Computed values

| compound | symmetry | method | bulk modulus B [GPa] |
|---|---|---|---|
| Sr12Ca4BiAs3Te10 | Pm | r2SCAN+rVV10 | 37 |
| CsSbTe₂ | #160 | r2SCAN+rVV10 | 29 |
| AlMgNa₂Ge₂ | #115 | DFT-r2SCAN | 37 |
| HgY₂Se₄ | #227 | r2SCAN+rVV10 | 59 |
| Pt3Te2 | R32 | r2SCAN+rVV10 | 126 |
| Ir₄Ru | #87 | DFT-r2SCAN | 372 |
| RhMo₂ | #11 | DFT-r2SCAN | 277 |
| SnAs₂O₅ | #60 | DFT-r2SCAN | 85 |
| SnMn₃C | #221 | DFT-r2SCAN | 95 |
| Mn₈Mg₄Ba₅K₂As₁₂ | #139 | r2SCAN+rVV10 | 45 |
| NiCoMnTiSb₂ | #160 | DFT-r2SCAN | 128 |
| KCuS | Pnma | DFT-r2SCAN | 19 |